Computed values

Formula & Symmetry & Case & Theory & Result \\
\hline
tetragonal LuVNO & P4/mmm, #123 & - & PBEsol & volume 11.3 Å3/atom \\
hexagonal LaB4C4 & P-6m2, #187 & biaxial ε_∥ = +1.2%, (0001) plane & MS2 & volume 13.2 Å3/atom \\
tetragonal Ba3In2O6 & I4/mmm, #139 & biaxial ε_∥ = -1.6%, (001) plane & PBEsol & median energy of optical transitions 7.424 eV; energy relative to the unstrained structure 6.177 meV per atom; avg. in-plane stress (+ = tension) -3.507 GPa \\
hexagonal W3TaS8 & P-6m2, #187 & - & GFN1-xTB (tight binding) & volume 17.0 Å3/atom \\
monoclinic Ba2Zn2PSbO & Cm, #8 & - & r2SCAN & E_form -1.31 eV atom⁻¹ \\
orthorhombic InB3N2As2 & Pmm2, #25 & - & RPA@r2SCAN & E_form 0.36 eV atom⁻¹ \\
H3Se2 & P1 & at 1 GPa & HSE06+D3 & electron effective mass m* 0.45 m₀ \\
tetragonal U2RhCd8 & P4/mmm, #123 & - & PBEsol+SOC & density of states within about 0.4 eV of the Fermi energy 1.070 states/eV per atom \\
monoclinic Pb2BiTaO6 & C2/m, #12 & biaxial ε_∥ = -2%, (100) plane & PBEsol & cell parameter a 10.09 angstrom; lattice parameter b 5.754 angstrom; unit-cell edge length c 5.968 angstrom; ρ 10.30 g cm⁻³; average distance from each atom to its closest neighbor 2.120 angstrom; min. Pb–1NN distance 2.490 angstrom \\
rhombohedral BaIrRh2In4 & R-3m, #166 & biaxial ε_∥ = +4.5%, (11-20) plane & LDA & theoretical bandgap 0.00 eV \\
TaPt2Al3 & P4/mmm & - & MS0 & density of states within about 0.2 eV of the Fermi energy 0.395 states/eV per atom \\
rhombohedral CdRhCl6 & R-3, #148 & - & SevenNet-0 (machine-learned potential) & G_VRH 8.44 GPa; aggregate Young's modulus Y (VRH) 22.53 GPa; elastic constant C11 34.24 GPa; elastic constant C12 15.25 GPa; elastic constant C13 16.84 GPa; elastic constant C33 38.92 GPa \\